DFT results

thermal ALD of WSi2 on Si-terminated tetragonal WSi2(112) using WCl6 and then SiH3Cl, doses: 10 Pa for 2 s then 100 Pa for 10 s, with 5 s purges by a mean-field microkinetic model on r2SCAN+rVV10//rev-vdW-DF2 (worse than guessing on published processes) (remark: this model missed its lab check; some by-products' volatility is assumed; saturation is unsure, as dense layers rebuild the surface; no growth of WSi2, with solid WCl2 favoured; that may be false, as this functional puts deposition too far uphill; not yet steady) -> net Si growth per cycle at 100 °C -0.12 atoms/nm², net W growth per cycle at 100 °C 0.00 atoms/nm²
thermal ALD of TiSi2 on Si-terminated C54-TiSi2(111) from Ti(N(CH3)2)3Cp, then SiH2I2, doses: 10 Pa for 2 s then 100 Pa for 10 s, with 5 s purges by a mean-field microkinetic model on optB88-vdW//rev-vdW-DF2 (worse than guessing on published processes) (remark: this model missed its lab check; the model has no sink for the precursor's carbon, so any that stays limits growth; saturation is unsure, as dense layers rebuild the surface; no growth of TiSi2, with solid SiC favoured; that may be false, as this functional puts deposition too far uphill; not yet steady) -> net Si growth per cycle at 400 °C 0.00 atoms/nm², net Ti growth per cycle at 400 °C 0.00 atoms/nm²
thermal ALD of TaSi2 on Si-terminated TaSi2(10-12) from TaBr5, then Si3H8, doses: 10 Pa for 2 s then 100 Pa for 10 s, with 5 s purges by a mean-field microkinetic model on r2SCAN+rVV10//rev-vdW-DF2 (worse than guessing on published processes) (remark: this model missed its lab check; some by-products' volatility is assumed; saturation is unsure, as dense layers rebuild the surface; no growth of TaSi2; that may be false, as this functional puts deposition too far uphill) -> net Si growth per cycle at 100 °C 0.00 atoms/nm², net Ta growth per cycle at 100 °C 0.00 atoms/nm², net Si growth per cycle at 200 °C 0.00 atoms/nm², net Ta growth per cycle at 200 °C 0.00 atoms/nm², net Si growth per cycle at 300 °C 0.024 atoms/nm², net Ta growth per cycle at 300 °C 0.012 atoms/nm²